Computed values

1. porous low-k organosilicate glass (SiCOH) with two methyl groups per three Si atoms (simulated as Si27C18O45H54), reaction Si-O + CH3OH → Si-OCH3 + H-O of one molecule with one Si-O bond, one bond chosen as representative, 1.62 Å long, coordination 3 O + 1 C at the attacked Si and 2 Si at the leaving O, angle at that O 139°: r²SCAN+rVV10 (remark: the glass is a bond-switching model) ΔZPE of the pre-reaction complex (vs. free molecule + bare glass) 0.04 eV, ZPE of the transition state minus that of the free gas and the empty glass -0.01 eV, ΔZPE of reaction (vs. free molecule + bare glass) 0.02 eV
2. amorphous GeS2 network, reaction S-S + HCl → S-Cl + H-S of one molecule with one S-S bond, at one 2.06 Å bond picked for a low transition state, with the attacked S bonded to 1 S and 1 Ge, and the leaving S to 2 S at an angle of 107° to the bond: r²SCAN+rVV10 (remark: a learned potential made the glass) ΔZPE of the pre-reaction complex (vs. free molecule + bare glass) 0.04 eV, ΔZPE of reaction (vs. free molecule + bare glass) 0.07 eV
3. silicon-rich hydrogenated amorphous silicon nitride (SiN:H) with 13% H (modelled as Si52N56H16), reaction Si-H + HCl → Si-Cl + H2 of one molecule with one Si-H bond, at one 1.5 Å bond picked for a low transition state and for a low product, with the attacked Si bonded to 1 H, 2 N and 1 Si, and the leaving H to 1 Si: r²SCAN+rVV10 (remark: the glass is a bond-switching model) ΔZPE of the pre-reaction complex (vs. free molecule + bare glass) 0.04 eV, ZPE of the transition state minus that of the free gas and the empty glass -0.01 eV, ΔZPE of reaction (free gas + empty glass → reacted glass + gas-phase by-product) -0.10 eV
4. amorphous In2O3 network, reaction In-O + NH3 → In-NH2 + H-O of one molecule with one In-O bond, one representative scissile bond (2.16 Å), attacked In centre bound to 6 O, leaving-group O bound to 4 In at 100°, 110° and 127° to the scissile bond: r²SCAN+rVV10 (remark: a learned potential made the glass; other bonds change too) ΔZPE of the pre-reaction complex (vs. free molecule + bare glass) 0.17 eV, ZPE of the transition state minus that of the free gas and the empty glass 0.02 eV, ΔZPE of reaction (vs. free molecule + bare glass) 0.14 eV